First-principles data

1. Ag diffusion along the coincidence interface of Ir(111) with Ti-terminated TiN(111), matched at 16:13 surface cells, rotated by 13.9°, TiN strained by 0.8% and 0.8%: PBEsol (remark: the same calculation in r2SCAN missed its lab check; an idealized interface) excess energy of Ag on a substitutional site over the most favorable Ag configuration there 0.00 eV
2. Ag diffusion along the coincidence interface of Cu(111) with Ta-terminated WC-type TaN(0001), coincidence-site match of 4:3 surface cells, θ = 30°, TaN strain -0.6%, -0.6%: r2SCAN (remark: this method missed its lab check; an idealized interface) excess energy of Ag on a substitutional site over the most favorable Ag configuration there 0.00 eV, relative energy of the substitutional Ag–vacancy pair on Cu sites, referenced to the most stable Ag state there 0.41 eV